Computed values

crystal	space group	method	G-modulus [GPa]	elastic modulus [GPa]	lateral contraction ratio ν	D_calc [g cm⁻³]	bulk modulus B [GPa]	A^U
tetragonal Y4CoAg3	No. 123	r²SCAN	32.0	83.6	0.31	6.73	72.2	0.10
monoclinic Mn2PtSe6	No. 12	r²SCAN+rVV10	19.2	48.9	0.27	6.51	29.4	5.0